Computed values

HSE06 gives Hf4N4SO in Cmmm (remark: doubtful: it includes the strain energy of another functional's geometry) an energy of mixing ΔE$_{mix}$ (reference states: Hf$_2$N$_2$O and Hf$_2$N$_2$S, both in space group I4/mmm) of 71.41 meV atom⁻¹.